DFT results

compound; space group; functional; elastic constant C11 [GPa]; elastic constant C12 [GPa]; elastic constant C13 [GPa]; elastic constant C22 [GPa]; elastic constant C23 [GPa]; elastic constant C33 [GPa]
orthorhombic Ti4 V1 Zn5; Pmmm; r²SCAN; 207; 92.4; 50.8; 163; 94.9; 193